r2SCAN meta-GGA predicts that a neutral O vacancy in HfTiO4 [I41/amd] (O-rich) has a ΔE$_f$ of 6.2 eV.

r2SCAN+rVV10 gives a neutral Te vacancy in RuTeSe [P213] (Te-rich) a ΔE$_f$ of 4.1 eV.